r2SCAN (on a learned potential's structures, which DFT didn't relax again where its forces were small, with any size correction from that potential's own relaxations) run on SmScMg2 (space group Fm-3m), ion: H, by: interstitial, directions: 3 finished: migration energy Em for 3D diffusion of H_i = 0.18 eV
r²SCAN run on NbPtSi (space group Pnma), (011) surface finished: surface energy per unit area = 2.2 J m⁻²